tetragonal CdGe2MgP4 (I-4) by DFT-LDA => theoretical minimum direct band gap 1.368 eV
hexagonal rubidium cadmium trichloride (P6_3/mmc), under biaxial strain of -1.5% in the (10-10) plane by ωB97X => theoretical minimum direct band gap 9.697 eV
monoclinic HgSSeZn (Cc), -1.2% strain applied along the [010] axis by GGA-PBEsol => theoretical minimum direct band gap 0.263 eV
cinnabar-type mercury(II) telluride, under biaxial strain of +1% in the (11-20) plane by HSE => theoretical minimum direct band gap 1.588 eV, strain energy 0.270 meV per atom, average in-plane stress (σxx + σyy)/2 (tensile > 0) 0.173 GPa [experimental value: unstrained HgTe (zincblende, F-43m): band gap 0.0 eV (298 K, zero-gap, direct)]